DFT results

With DFT (PBE), we obtain for Ba2MnHgS4 in P4/mmm (spins alternating (110) planes) a density of states within about 0.4 eV of the Fermi level of 0.223 states/eV per atom, a largest spin moment on one atom of 3.673 μB and an energy relative to the ferromagnetic start of 48.87 meV per Mn atom.

Calculations on SnCdO2 in P4mm with DFT-LDA yield a calculated band gap of 0.47 eV.

Calculations on Cd2SSe in P3m1 with r2SCAN meta-GGA yield an energy relative to the Cm order of 1.653 meV/atom.

Calculations on WO3 in Pm-3m ([110] axis strained uniaxially by -1%) with DFT (PBEsol) (remark: without LO-TO splitting) yield a highest zone-center phonon frequency of 580 cm-1.